First-principles data

NH2 adsorbed on dried amorphous SiO2, with strained, exposed Si and 1.4 free OH per nm², coverage 0.69 per nm², intact by r²SCAN+rVV10 (remark: this method missed its lab check; one small patch, and a learned potential made the glass; the surface is metastable, as it has a lower form) → adsorption energy (negative if bound) -1.50 eV
CH₃ surface species on a NiSi₂(111) slab with silicon termination by RPBE//rev-vdW-DF2 (remark: the same calculation in rev-vdW-DF2 missed its lab check on binding energies) → harmonic free energy of adsorption at 10 Pa (200 °C) -1.04 eV, harmonic free energy of adsorption at 10 Pa (300 °C) -0.80 eV, harmonic free energy of adsorption at 10 Pa (400 °C) -0.56 eV